Calculations on a (100)-oriented surface of CaBiO2I (space group I4mm, #107) (film thickness 9.9 Å) with TASK yield an ionization energy of 4.1 eV.